the entrance-channel complex of the gas-phase W(OH)2Cl3 + H2O → W(OH)3Cl2 + HCl protolysis (doublet) was studied in ωB97X-D3(BJ), where its W-Cl distance (bond that the reaction breaks) equals 2.43 Å, its W-Cl Mayer bond order (bond that the reaction breaks) equals 0.83, its H-O distance (bond that the reaction breaks) equals 0.97 Å, its H-O Mayer bond order (bond that the reaction breaks) equals 0.95, its W-O distance (bond that the reaction forms) equals 2.27 Å and its W-O Mayer bond order (bond that the reaction forms) equals 0.36.

the TS of the protolysis W(CH3O)Cl4(g) + CH3OH(g) → W(CH3O)2Cl3(g) + HCl(g) (doublet path) was studied in ωB97X-D3(BJ), where its W-Cl distance (breaking bond) equals 2.66 Å, its W-Cl Mayer bond order (breaking bond) equals 0.43, its H-O distance (breaking bond) equals 1.43 Å, its H-O Mayer bond order (breaking bond) equals 0.21, its W-O distance (forming bond) equals 1.95 Å and its W-O Mayer bond order (forming bond) equals 0.86.